## Mo<sub>7</sub>Nb (No. 123), at p = 10 GPa
WC results
electronic density of states near the Fermi level (within about 0.2 eV): 0.538 states/eV per atom